crystal, symmetry, system, method, result
Ru2Al3, I4/mmm, "Li substituting for Al (next to 6 Al and 8 Ru), 1 in 15", HSE06 hybrid DFT, substitution energy 2.6 eV
ordered Pb₄Se₂.₅S₀.₅, C2/m, -, HISS, computed electronic band gap 0.0 eV
ordered Cd₁.₅Hg₀.₅GeTe₄, C2, -, AM05, electron band mass 0.13 m0
SrMg₂Y(110) surface, P4/mmm, 8.4-Å-thick slab, TASK, workfunction 2.9 eV